First-principles data

## amorphous phase of In-Ga-Zn-O with 5:1:3 cation stoichiometry, hydroxyl's H at interstitial H (charge -1; with two electrons trapped on metals)
HSE06 on r2SCAN geometries results
remark: such values missed their lab check, which had only other elements; a learned potential made the glass; most sites may ionize in a larger cell; some sites aren't minima in HSE06; most sites include a lasting rearrangement of the glass; most sites are probably less stable than at charge +1
size of the quadrupole coupling C_Q of ²H (mean over 26 sites): 0.211 MHz
size of the quadrupole coupling C_Q of ²H (lowest of 26 sites): 0.056 MHz
size of the quadrupole coupling C_Q of ²H (highest of 26 sites): 0.302 MHz
scatter (1σ) of the size of the quadrupole coupling C_Q of ²H (over 26 sites): 0.063 MHz
size of the quadrupole coupling C_Q of ²H (mean over the 10 sites where its O is bonded to 2 In and 1 Zn): 0.213 MHz
size of the quadrupole coupling C_Q of ²H (mean over the 4 sites where its O is bonded to 3 In): 0.229 MHz